At the rev-vdW-DF2 level, 3-layer MoSe2 with AbA CaC AbA stacking (site letters run upward through the stack, cations lowercase and anions uppercase) (remark: not checked against measurements) shows a cell parameter a (kept at the isolated-layer value) of 3.294 Å, an interlayer binding energy per interface of 22.57 meV/Å², a ΔV (top vacuum − bottom vacuum) of 0.0 mV and a 2D electric polarization along the upward surface normal of 0.000 pC/m. At the r2SCAN+rVV10 level, a parallel bilayer of BN sliding from Ab Bc to Ab Ca stacking (at -4% biaxial strain, sites lettered from the bottom, anions in capitals) (remark: not checked against measurements) shows a fixed lattice constant (a = (1 + ε)a_monolayer at the applied strain ε) of 2.398 Å, an electrostatic potential step change (top − bottom, in vacuum) of -189.4 mV, a half the magnitude of the change in 2D out-of-plane polarization on switching of 0.838 pC/m, an interlayer BE of 20.95 meV/Å², an interlayer slip barrier of 3.83 meV per unit cell and an area-normalised energy barrier to interlayer sliding of 0.770 meV/Å². According to r2SCAN+rVV10, a 5-layer stack of MoS2 in AbA CaC BcB CbC BcB stacking (site letters run upward through the stack, cations lowercase and anions uppercase) has a cell parameter a (kept at the isolated-layer value) of 3.171 Å. According to r2SCAN+rVV10, R-stacked bilayer WS2 sliding from the AbA BcB to the AbA CaC configuration (site letters run upward through the stack, cations lowercase and anions uppercase) has a cell parameter a (kept at the isolated-layer value) of 3.173 Å, an electrostatic potential step change (top − bottom, in vacuum) of 106.3 mV and a half the magnitude of the change in 2D out-of-plane polarization on switching of 0.471 pC/m.